Calculated properties

Formula & Case & Method & Zero-phonon energy for hole capture at a centre of charge -1 [eV] & Franck-Condon shift dFC for capture of a hole by a center of charge -1 [eV] & Mean energy of the phonons coupled to hole capture by a centre of charge -1 [meV] & Lower-bound estimate of the Huang–Rhys parameter S for hole trapping in charge state -1 & Classical barrier for nonradiative hole capture in charge state -1 [eV] & Peak photon energy emitted if hole capture by the -1 charge state is radiative [eV] \\
\hline
spinel Si3N4 & chromium on the silicon site (Cr_Si), site 8a: 0.12 0.12 0.12 & r²SCAN with HSE06 band edges & 3.35 & 0.68 & 100 & 6.9 & 2.59 & 2.66 \\